Computed values

crystal	symmetry	case	method	E_strain at shear strain γ = 21% [meV per atom]	E_strain at shear strain γ = 24.5% [meV per atom]	E_strain at shear strain γ = 26.2% [meV per atom]	E_strain at shear strain γ = 28% [meV per atom]
Mo	Im-3m	in shear on (001) along [100], other stresses relaxed	DFT-r2SCAN	226.2	304.9	348.6	392.9